Computed values

r²SCAN gives the tetragonal dicobalt nitride(110) surface in #123 a γ_surf of 1.18 J m-2.

PBEsol predicts that the cubic Zn3Ta(100) surface in #221 has a γ_surf of 2.20 J m-2.

r²SCAN gives the rhombohedral Sn16TeS31(11-20) surface in #160 a γ_surf of 0.41 J m-2.

r²SCAN gives the hexagonal GaNi3Ge2(0001) surface in #191 (spin-restricted) a γ_surf of 1.35 J m-2.

r²SCAN predicts that the (112) surface of SnSiS4 in I-4 has a γ_surf of 0.41 J m-2.

r²SCAN+rVV10 gives the orthorhombic PbAg2GeSe4(010) surface in #23 a γ_surf of 0.32 J m-2.

r²SCAN predicts that the (111) surface of ReOs in Pmma has a γ_surf of 3.71 J m-2.

r²SCAN gives the (001) surface of NbNi2B2 in Pmmn a γ_surf of 2.29 J m-2.

r²SCAN predicts that the tetragonal SnAlAgSe4(110) surface in #82 has a γ_surf of 0.56 J m-2.

r²SCAN gives the tetragonal Ru5Fe11(001) surface in #123 a γ_surf of 2.74 J m-2.

r²SCAN predicts that the monoclinic Ga2Sr3O6(001) surface in #4 has a γ_surf of 0.74 J m-2.

r²SCAN predicts that the monoclinic MgAg2SiSe3S(110) surface in #8 (remark: perhaps lowered by a distortion) has a γ_surf of 0.38 J m-2.